{"formula": "Cl-passivated Si(100) (2×1), one Cl per dimer atom, after 3.4 per nm² of Cl-to-F exchange", "case": "one impact of a neutral 25 eV Ar atom, incident along the normal, on a line that passes 1.55 Å from F 1.5 Å above the top and 1.89 Å from Si at the top, slab at 0 K, depths below the host's highest atom, negative above it", "xc": "r2SCAN molecular dynamics", "remark": "one trajectory, not a mean", "potential energy change at 482.5 fs [eV]": 7.93, "potential energy change at 524.5 fs [eV]": 6.67}
{"formula": "hydroxylated monoclinic HfO2(001), with 7.6 bridging OH per nm², then modified (OH replaced by F: 5.7 per nm²)", "case": "recoil ejection of HfF from the surface, kick along the outward normal to the group HfF as a whole with ligands that it shared with its neighbours, which has 4 Hf-O, 1 Hf-F and 1 F-Hf bonds to the surface and whose Hf lies 1.16 Å below the highest atom, 1.06 nm² cell at 0 K, one trajectory after a recoil of 16.4 eV", "xc": "r2SCAN molecular dynamics", "remark": "may be off, as the trajectory didn't conserve energy well", "potential energy change at 13.3 fs [eV]": 1.89, "potential energy change at 28.3 fs [eV]": 3.97, "potential energy change at 43.3 fs [eV]": 5.91, "potential energy change at 62.8 fs [eV]": 8.53, "potential energy change at 85.3 fs [eV]": 10.49, "potential energy change at 118.3 fs [eV]": 10.21}
{"formula": "clean W(110) + 21.2 H/nm²", "case": "recoil ejection of W from the surface, kick along the outward normal to the W atom, which has 10 W-W and 4 W-H bonds to the surface and lies 1.21 Å below the highest atom, 0.85 nm² cell at 0 K, one trajectory after a recoil of 10.82 eV", "xc": "r2SCAN molecular dynamics", "potential energy change at 16.19 fs [eV]": 1.32, "potential energy change at 33.79 fs [eV]": 3.09, "potential energy change at 51.39 fs [eV]": 4.47, "potential energy change at 73.39 fs [eV]": 6.05, "potential energy change at 99.79 fs [eV]": 7.81, "potential energy change at 137.19 fs [eV]": 9.53}